B2GP-PLYP-D3(BJ)//ωB97X-D3(BJ) gives the dissociative (e,2e) reaction of gas-phase SeOF$_{3}$ leading to neutral SeF$_{3}$ and the O⁺ ion (remark: not checked against measurements) a thermochemical threshold energy at 0 K of 16.21 eV.